DFT results

compound  symmetry  case  method  result
Ga6NbTi  P4/mmm  neutral vacancy on the Nb sublattice, 32-atom supercell  HSE06  density of states within about 0.4 eV of the Fermi level 0.219 states/eV per atom
L12 TaRh3  Pm-3m  -  HSE06  density of states within about 0.4 eV of the Fermi level 0.372 states/eV per atom
B2 MnPd  Pm-3m  Sb substituting for Mn, 1 in 16  PBEsol  density of states within about 0.4 eV of the Fermi level 0.608 states/eV per atom; spin polarisation near the Fermi level -1.83 %; net spin moment of the cell 3.489 μB; largest spin moment on one atom 3.905 μB
Au7Ca3Pd2  C2/m  -  PBEsol  density of states within about 0.4 eV of the Fermi level 0.375 states/eV per atom
CrSe8V3  R-3m  -  LDA  density of states within about 0.4 eV of the Fermi level 0.775 states/eV per atom; largest spin moment on one atom 0.000 μB
CoNi4Pt4  I4/mmm  Ag substitutional on Ni, sublattice concentration 1/12  r2SCAN  density of states within about 0.4 eV of the Fermi level 0.961 states/eV per atom; spin polarisation near the Fermi level -58.22 %; net spin moment of the cell 19.75 μB; largest spin moment on one atom 2.162 μB
Nb3Si2  P4/mbm  Na substitutional on Si, sublattice concentration 1/12  PBEsol  density of states within about 0.4 eV of the Fermi level 0.553 states/eV per atom
GaRh4Sc3  R-3m  Al substitutional on Ga, sublattice concentration 1/4  HSE06  density of states within about 0.4 eV of the Fermi level 0.193 states/eV per atom